Simulation summary

r²SCAN gives Sc replacing Zr (13-fold site) in hexagonal Zr6CoSn2 (P-62m, no. 189) (1 in 18) a unit cell dimension a of 7.984 Å, a c-axis lattice parameter of 3.492 Å, an avg. dopant–NN distance (13 neighbors) of 3.234 Å and a per-atom volume change ΔV/V_0 of 0.111 %. BEEF-vdW predicts that Au replacing Pt (next to 12 Pt) in cubic Pt7Cu (Fm-3m, no. 225) (1 in 28) has a density of states within about 0.4 eV of the Fermi energy of 1.239 states/eV per atom. PET-OMat-S (machine-learned potential) gives monoclinic Ga3Al2N2P3 (Cm, no. 8) a volume of 16.5 A^3/atom. HSE gives Mg replacing Sr (17-fold site) in monoclinic Sr2SiO4 (1 in 16) a calculated maximum gap around the Fermi energy of 6.068 eV and a calculated HOMO-LUMO energy gap ΔE_HL of 6.068 eV. r²SCAN predicts that Pd replacing Si in akimotoite (MgSiO3) (1 in 14) has an energy of substitution of 7.66 eV. r2SCAN-L predicts that HfZrCS (P-3m1) has a density of states within about 0.4 eV of the Fermi energy of 0.227 states/eV per atom. r2SCAN+D3(BJ) gives Sb4STe5 (Cm) a volume of 31.5 A^3/atom. r²SCAN gives vanadium replacing Mn in tetragonal MoMnFeAl (P4mm, no. 99) (1 in 8) an energy of substitution of 0.14 eV.